Crystal  Symmetry  Case  Method  C$_{Q}$(¹¹B) [MHz]  Electric field gradient asymmetry parameter  Local spin population from Voronoi analysis [electrons]  PAW-sphere s spin population of the atom [electrons]  p-projected spin magnetization within the atom's PAW sphere [electrons]
BN  F-43m, No. 216  hydrogen-vacancy pair ($\mathrm{H_{i}}$–$\mathrm{Va_{N}}$), charge +1, spin 1/2, about C3v symmetry, nucleus: B with 3 N at 1.49 to 1.51 Å, 1.98 Å from the atom with the most spin, mean of 3 alike  HSE  2.87  0.08  0.155  0.012  0.085